hydroxylated wurtzite ZnO(0001), with 5.6 bridging OH per nm², surface O atom (bonded to H and Zn, and to Sn of the adsorbate; donating an H bond to O; 0.6 Å above the adsorbate-free surface's top heavy atom) beside the adsorbed product of the step O-SnMe(NMe2)2* + H2O → O-SnMe(NMe2)(OH)* + HNMe2 (earlier: SnMe(NMe2)3 binds at O-H and loses NMe2 as HNMe2), coverage 0.92 per nm²
functional: PBEsol ΔSCF on r2SCAN+rVV10 geometries
remark: its lab check passed, but had no case like this; the slab has an unscreened polarization field; the slab's own field lowers the top's lines by roughly 0.2 eV against the substrate's; the product may have lower forms
core-level O 1s binding energy (from the vacuum level of the adsorbate-free surface, calibrated to one measured line): 534.41 eV
core-level O 1s binding-energy shift (relative to the substrate's own line): 0.89 eV

amorphous In-Zn oxide (In:Zn = 1:1), O atom (neighbours Zn at 1.89 Å (which has 4 O), Zn at 1.96 Å (4 O), In at 2.11 Å (5 O)), defect-free, quenched sample 7, 1 eV broadening, energy scale calibrated to ZnO's measured peak
functional: r2SCAN with half a core hole
remark: such values missed their lab check; a learned potential made the glass
onset of the O K-edge absorption (where the cross-section reaches 0.25 Mb): 531.07 eV
centroid of the O K-edge absorption (over 528 to 548 eV): 538.47 eV
peak energy of the O K-edge absorption (1st of 2 peaks): 533.8 eV
peak energy of the O K-edge absorption (2nd of 2 peaks): 543.2 eV

amorphous oxide of In and Zn in the atomic ratio 1:5, Zn atom (bonded to 4 O at 1.90 to 2.20 Å), defect-free, quenched sample 5
functional: r2SCAN meta-GGA
remark: such values missed their lab check; a learned potential made the glass; the sign means little, as η is near 1
quadrupole coupling C_Q of ⁶⁷Zn: -24.7 MHz
field-gradient asymmetry η: 0.98

wurtzite Al0.67Sc0.33N with Zn on 4.17% of the cation sites and O on 4.17% of the anion sites, stress-free, one quasi-random Al30Sc16Zn2N46O2 cell, uniform polarization reversal through the layered hexagonal structure
functional: HSE06 on r2SCAN+rVV10 geometries
remark: not checked against measurements
switching barrier: 86.5 meV per formula unit

Ta2N (P-3m1), randomly placed Mo atoms on Ta sites, 12.1 per 100 lattice sites, or 18% of the Ta sites
functional: DFT (PBEsol)
root-mean-square displacement of the atoms from their lattice sites: 0.05 Å
largest principal strain against the perfect crystal at equal volume (in any cell, uncertain by up to 2 points): 0.2 %

wurtzite aluminum nitride, complex formed by Mg substituting for Al and Ca substituting for Al, charge 0, spin 1, about Cs symmetry, nucleus: Al with 4 N at 1.83 to 1.92 Å, 1.92 Å from the atom with the most spin, mean of 2 alike
functional: PBEsol on HSE06 geometries
remark: the ground state is unsure; the isotropic part lacks core polarization
isotropic ²⁷Al hyperfine coupling a: -9.44 MHz
axial ²⁷Al hyperfine coupling b (A∥ = a + 2b): 0.24 MHz

amorphous In-Ga-Zn oxide (In:Ga:Zn = 2:3:1), O atom (bonded to 1 In and 2 Ga; 2.69 Å from the defect) at an O vacancy holding two H (charge 0; as two H on metals; the missing O was bonded to 1 In, 2 Ga and 1 Zn; nearest metals Ga at 2.0 Å, Ga at 2.2 Å, In at 2.3 Å, Zn at 2.8 Å and Ga at 3.4 Å)
functional: HSE06 on r2SCAN geometries
remark: such values missed their lab check; a learned potential made the glass
quadrupole coupling C_Q of ¹⁷O: 5.28 MHz

one Al adatom on the Se-terminated face of free-standing Janus MoSSe monolayer (2H phase)
functional: rev-vdW-DF2
remark: depends on the cell's size; not checked against measurements
formation energy when neutral (from fcc Al): 2.09 eV